* amorphous In-Zn-O with In:Zn = 1:2, In atom (with a share of the trapped electrons; neighbours O at 2.06, 2.07, 2.23 and 2.27 Å; nearest metal In at 2.66 Å; 2.91 Å from the defect) at interstitial H (charge -1; as a hydroxyl; nearest metals Zn at 2.4 Å, Zn at 2.5 Å, In at 2.9 Å, Zn at 3.0 Å and In at 3.1 Å): HSE06 on r²SCAN geometries (remark: such values missed their lab check, which had only other elements; a learned potential made the glass; it may ionize in a larger cell; metals trap two of the electrons, and in HSE06 such forms are almost never as stable as charge +1; includes a lasting rearrangement of the glass; the sign means little, as η is near 1) quadrupole coupling C_Q of ¹¹⁵In -342 MHz, field-gradient asymmetry η 0.95
* decomposition of surface-bound N2O to surface-bound N2 and O on Mo(110) with 1.7 coadsorbed C6H6 per nm², 1.75 nm² cell: harmonic transition-state theory on RPBE//rev-vdW-DF2 log10 of the backward rate constant in s⁻¹ (300 °C, per site at unit coverages) -15.8, log10 of the reaction probability per collision from the gas (300 °C, if the layer doesn't block it) 0.0
* amorphous phase of In-Ga-Zn-O with 1:3:2 cation stoichiometry, O atom (bonded to 2 Ga and 1 Zn at 1.83 to 1.93 Å), defect-free, quenched sample 8: r²SCAN with semicore states (remark: such values missed their lab check; a learned potential made the glass; the sign means little, as η is near 1) quadrupole coupling C_Q of ¹⁷O -4.75 MHz
* alpha-Al2O3 in R-3c, vacancy–hafnium defect pair (V_O–Hf_Al), charge -2, spin 1/2, about C1 symmetry, nucleus: Al with 5 O at 1.85 to 2.13 Å, 2.59 Å from the atom with the most spin: DD-PBE0 on HSE06 geometries quadrupole coupling eQVzz/h of ²⁷Al -16.9 MHz, net spin on the atom (in its Voronoi cell) 0.060 electrons
* gaseous TiEtCl, name: chloro(ethyl)titanium: binary-encounter-Bethe (BEB) theory on G0W0 levels//ωB97X-D3(BJ) (remark: not checked against measurements) total electron-impact ionization cross section at 50 eV 13.8 Å², total electron-impact ionization cross section at 70 eV 14.3 Å², total electron-impact ionization cross section at 100 eV 13.8 Å², total electron-impact ionization cross section at 200 eV 10.8 Å², total electron-impact ionization cross section at 500 eV 6.29 Å², total electron-impact ionization cross section at 1000 eV 3.80 Å²
* amorphous phase of In-Ga-Zn-O with 10:1:1 cation stoichiometry, In atom (bonded to 5 O at 2.03 to 2.31 Å), defect-free, quenched sample 6: r²SCAN with semicore states (remark: such values missed their lab check, which had only other elements; a learned potential made the glass) quadrupole coupling C_Q of ¹¹⁵In -170 MHz
* reaction AlI3* → AlI2* + I* on Al-terminated θ-CuAl2(001) precovered with 3.8 (Cp) per nm², 1.83 nm² cell: harmonic transition-state theory on optB88-vdW//rev-vdW-DF2 (remark: the same calculation in rev-vdW-DF2 missed its lab check on clean surfaces' barriers; the search may have missed a lower arrangement of the layer; no saddle, and the path may rise further; may be too fast, as any rise to the separated fragments isn't counted) log10 of the reaction probability per collision from the gas (300 °C, if the layer doesn't block it) -7.5
* unsupported (110) nanosheet comprising 8 cationic layers of m-Hf0.5Zr0.5O2 (P21/c), Hf and Zr in alternate planes, with 3 HF taken up on each face per 38 Å² cell: r²SCAN+rVV10 (remark: not checked against measurements; sensitive to the arrangement of H) mean bond length in cation layer 1 (counted from the face with the higher vacuum level) 2.106 Å, mean bond length in cation layer 2 (counted from the face with the higher vacuum level) 2.126 Å, mean bond length in cation layer 3 (counted from the face with the higher vacuum level) 2.136 Å, mean bond length in cation layer 4 (counted from the face with the higher vacuum level) 2.135 Å, mean bond length in cation layer 5 (counted from the face with the higher vacuum level) 2.136 Å, mean bond length in cation layer 6 (counted from the face with the higher vacuum level) 2.136 Å
* the aqueous cleavage of the Ge-O bond of GeH(SiH3)2-OH (a cluster model of SiGe) by water, 3 further explicit waters, in pure water, associative path: r²SCAN-D4/SMD//B3LYP-D4 (remark: this method missed its lab check; the change with temperature is unreliable) log10 of the Eyring rate per bond in s⁻¹ (80 °C, in pure water) -2.2, log10 of the Eyring rate per bond in s⁻¹ (160 °C, in pure water) -0.9
* triethylgallium adsorbed on clean Cu(100), coverage 0.99 per nm², intact: r²SCAN+rVV10 (remark: this method missed its lab check; partly dissociated, with a bond stretched by over 18%) adsorption energy (negative if bound) -1.61 eV
* decomposition of surface-bound CH3OH to surface-bound CH3O and H on Ru(0001) with 5.9 coadsorbed CO per nm², 1.02 nm² cell: optB88-vdW//rev-vdW-DF2 (remark: not checked against measurements) reaction energy (each species adsorbed separately) -0.41 eV
* gaseous Se(iPr)2, name: diisopropylselenium: binary-encounter-Bethe (BEB) theory on G0W0 levels//ωB97X-D3(BJ) (remark: not checked against measurements) electron energy at the peak of the ionization cross section 68 eV
* near-interface V_O, SiO2 on Si-strained Si0.5Ge0.5(001), 5.7 Å into the amorphous SiO2 from interface 1, total charge 0, reaction: Si-Si + HF → Si-F + H-Si: HSE06 + transition-state theory with a kT/h prefactor (remark: one path at one site in one model; not checked against measurements) log10 of the zero-point-corrected reverse rate per second (at 125 °C) -34.5, log10 of the zero-point-corrected reverse rate per second (at 400 °C) -14.9
* amorphous Ga-Zn-O with Ga:Zn = 1:1, O atom (bonded to 2 Ga and 1 Zn; 2.91 Å from the defect) at interstitial H (charge -1; as H on metal; nearest metals Zn at 1.7 Å, Zn at 1.7 Å, Zn at 3.2 Å, Ga at 3.3 Å and Ga at 3.3 Å): r2SCAN meta-GGA (remark: such values missed their lab check; a learned potential made the glass; usually not the lowest form at this charge) quadrupole coupling C_Q of ¹⁷O 6.13 MHz, field-gradient asymmetry η 0.42
* electron-impact cracking of LaCl3(CO) gas to LaCl3⁺ + CO + 2e⁻: PBE0-D3(BJ)//ωB97X-D3(BJ) (remark: not checked against measurements) thermochemical threshold energy at 0 K 10.43 eV
* monolayer of GaInS3 adopting the α-In2Se3 structure, layer sequence S–In–S–Ga–S from top to bottom, relaxed from a polar start, fourfold metal below and sixfold above: DFT (PBEsol) (remark: not checked against measurements) lattice constant 3.740 Å, thickness between its outer atomic planes 6.09 Å, height of the middle anion above the metals' mean 0.275 Å, out-of-plane 2D polarization (positive upward) -14.02 pC/m, electrostatic potential step (vacuum above minus below) -1.584 V
* gaseous Sb(NH2), name: amidoantimony: binary-encounter-Bethe (BEB) theory on G0W0 levels//ωB97X-D3(BJ) (remark: not checked against measurements; a ground state's spin is unsure) total electron-impact ionization cross section at 50 eV 8.07 Å², total electron-impact ionization cross section at 70 eV 8.01 Å², total electron-impact ionization cross section at 100 eV 7.41 Å², total electron-impact ionization cross section at 200 eV 5.49 Å², total electron-impact ionization cross section at 500 eV 3.07 Å², total electron-impact ionization cross section at 1000 eV 1.82 Å²
* (001) face of silicon (2×1 structure, rest of the surface covered with H), band of the rock of GeH3 bonded to Si (mixed with the rock of GeH3 bonded to Ge; motion of the slab's own bonds; 2 modes per cell) at the reacting site after the step Ge2H6(g) → GeH3* + GeH3* (at neighbouring atoms of two dimers in one row (bare Si and bare Ge)), 2.4 nm² cell: r²SCAN+rVV10 (remark: not checked against measurements; the product may have lower forms) infrared intensity (per cell, field normal to the surface) 0.4 km/mol
* aqueous cleavage of the Sn-O bond of Sn(CH3)2(OH)-OSn(OH)2CH3 (a cluster model of a tin-oxo resist) by HF with H3O⁺, 3 further explicit waters, etchant at 1 mol/L, its parts already together, a path on which the metal first binds the new group: ωB97M-V/C-PCM//B3LYP-D4 (remark: this method missed its lab check; the change with temperature is unreliable; a lower path may exist; the metal has fewer neighbors than in many solids, so may react far more easily than its film; the metal may hold too few waters; ωB97M-V's barriers on metals are below measured ones; forms with a further bridge, which can be much lower, were left out) log10 of the Eyring rate per bond in s⁻¹ (80 °C, 1 mol/L of preassociated etchant) 9.3
* amorphous In-Zn oxide (In:Zn = 2:1), In atom (bonded to 5 O and 1 H; to 6 O without the defect; 1.96 Å from the defect) at interstitial H (charge -1; as H on metal; nearest metals In at 1.8 Å, In at 2.0 Å, Zn at 2.9 Å, Zn at 3.1 Å and In at 3.4 Å): LAK on r²SCAN geometries (remark: such values missed their lab check, which had only other elements; a learned potential made the glass; usually not the lowest form at this charge) quadrupole coupling C_Q of ¹¹⁵In -117 MHz
* HfSiO4 glass, reaction Hf-O + H2S → Hf-SH + H-O of one molecule with one Hf-O bond, at one 1.97 Å bond picked for a low product, with the attacked Hf bonded to 6 O, and the leaving O to 2 Hf at an angle of 107° to the bond, before the molecule comes: r²SCAN+rVV10 (remark: a learned potential made the glass) Bader charge of the attacked Hf 2.64 e, Bader charge of the leaving O -1.21 e
* the reaction SiBr2N(CH3)2* → SiBrN(CH3)2* + Br* on Si-terminated HfSi(210) (axes b < c < a): harmonic transition-state theory on optB88-vdW//rev-vdW-DF2 (remark: the same calculation in rev-vdW-DF2 missed its lab check on barriers; a bond is so stretched that an adsorbate may be little more than its pieces; no saddle was found on the path) log10 of the forward rate constant in s⁻¹ (200 °C) 12.9, log10 of the forward rate constant in s⁻¹ (300 °C) 13.0, log10 of the forward rate constant in s⁻¹ (400 °C) 13.0
* clean (-111) surface of monoclinic ZrO2, ordered monolayer of the carboxylic acid C12H25NO2 (R-COOH → RCOO* + H*, R = 11-aminoundecyl, H* on a surface anion): BEEF-vdW on rev-vdW-DF2 geometries (remark: not checked against measurements; a small difference, which magnifies errors) reaction energy per added molecule (on going from 2.25 to 4.51 per nm², negative if favourable) -1.8 eV
* antipolar orthorhombic (Pbca) HfO2 with Ce on 12.5% of the cation sites, clamped to the polar phase's (111) plane at 0% biaxial strain, in its own lowest orientation, one quasi-random Hf28Ce4O64 cell: HSE06 on r²SCAN+rVV10 geometries (remark: not checked against measurements) computed band gap (counting any defect levels) 3.97 eV
* interstitial O in non-crystalline In2O3, mean over sites: r2SCAN meta-GGA (remark: a learned potential made the glass; not checked against measurements, and a related check on crystals missed) transition level above valence band (0/-2) 0.50 eV
* InN (P63mc) with C on 6.25% of the In sites (2.0×10²¹ cm⁻³), periodic array of neutral dopants, at the undoped r2SCAN lattice, site symmetry m, no spin-orbit coupling: LAK on r²SCAN geometries (remark: the same calculation in HSE06 missed its lab check; the host is distorted throughout the cell) rise of the absorption edge (undoped host with as many electrons in rigid bands) 2.276 eV, optical effective mass (undoped host with as many electrons in rigid bands) 0.556 m_e, unscreened plasma energy (undoped host with as many electrons in rigid bands) 2.23 eV
* bare (100)-oriented germanium surface with asymmetric dimers in a primitive (2×2) pattern, Si atom (bonded to 3 Cl and Si) of intact adsorbed Si2Cl6, coverage 0.78 per nm²: PBEsol ΔSCF on r²SCAN+rVV10 geometries (remark: not checked against measurements; at best metastable, as a reacted form is lower) core-level Si 2p3/2 binding-energy shift (relative to Si bonded to 3 Cl and Si in gaseous Si2Cl6) -2.50 eV
* hexagonal BN, nitrogen–nitrogen defect pair (N_B–N_B), at the measured lattice, charge -1, spin 1/2, about C1 symmetry, nucleus: B with 3 N at 1.45 to 1.48 Å, 2.49 Å from the atom with the most spin: r²SCAN on HSE06 geometries (remark: a lower, rearranged state exists; in a test radical the isotropic part was over 25% off the all-electron value) isotropic ¹¹B hyperfine coupling a 13.3 MHz, axial ¹¹B hyperfine coupling b (A∥ = a + 2b) 2.70 MHz
* bare cubic TaN(100), recoil ejection of N from the surface, kick 25° from the outward normal at a random open azimuth to the N atom, which has 5 N-Ta bonds to the surface and is outermost, 0.77 nm² cell at 0 K: r²SCAN+rVV10 on r²SCAN geometries (remark: not checked against measurements; r2SCAN probably overstates the slab's magnetism) frozen-atom removal energy (to take neutral N far away with every atom frozen) 7.56 eV
* amorphous SiO2 with a surface concentration of 1.4 free –OH sites/nm², etch step (*O)SiF3 + HCl(g) → *OH + SiClF3(g) (HCl breaking the last Si-O back bond; once the site has reacted with 2 HF), at the Si that starts bonded to F at 1.56, F at 1.57, F at 1.58 and O at 1.59 Å, whose 1.59 Å bond breaks, 1.45 nm² cell: r²SCAN+rVV10 (remark: this method missed its lab check on barriers; one patch of a glass that a learned potential made; one site of one small amorphous model; the surface is metastable, as it has a lower form) activation barrier (from the adsorbed state) 1.26 eV, transition-state energy (relative to the separated reactants) 0.84 eV, reverse barrier (from the adsorbed products) 0.80 eV, overall barrier (largest rise from any state to a later one, desorption included) 1.26 eV
* bare InP (110) substrate, Ti atom (in Cl3Ti; bonded to 3 Cl, and to P of the surface) of the adsorbed product of the step TiCl4 → TiCl3* + Cl*, coverage 0.68 per nm²: HSE06 ΔSCF on r²SCAN+rVV10 geometries (remark: not checked against measurements; the product may have lower forms; less sure, as electrons probably drifted into a level that the hole pulls down; less sure for a transition metal in a compound) core-level Ti 2p3/2 binding-energy shift (relative to Ti bonded to 4 Cl in gaseous TiCl4) -3.45 eV
* polar orthorhombic (Pca21) HfO2 with S on 1.56% of the anion sites, stress-free, Hf32O63S cell: HSE06 hybrid DFT (remark: not checked against measurements) Hill bulk modulus 214 GPa, Hill shear modulus 115 GPa